First-principles data

crystal & symmetry & system & theory & result \\
\hline
Hf$_3$Nb$_3$Pd$_4$Al$_6$ & Amm2 & - & HSE12s & density of states within about 0.4 eV of the Fermi level 0.427 states/eV per atom; energy of mixing from Hf3Pd2Al3 and Nb3Pd2Al3 in the P-62m structure 19.11 meV/atom \\
Sc$_3$Zr & C2/m & Nb$_\text{Sc}$ (site 1 of 3), substituted fraction x = 1/24 & r²SCAN & density of states within about 0.4 eV of the Fermi level 1.438 states/eV per atom \\
IrNi$_3$Si$_4$ & R3 & neutral v$_\text{Ir}$, 32-atom supercell & HSE06 & density of states within about 0.4 eV of the Fermi level 0.242 states/eV per atom \\
TiNb$_4$C$_4$ & I4/m & - & HSE06 & density of states within about 0.4 eV of the Fermi level 0.309 states/eV per atom \\